* TiWIn6 in C2/m: PET-OMat-S (machine-learned potential) bulk modulus B 76 GPa
* YGa3N4 in Pm-3m: PBE bulk modulus B 165 GPa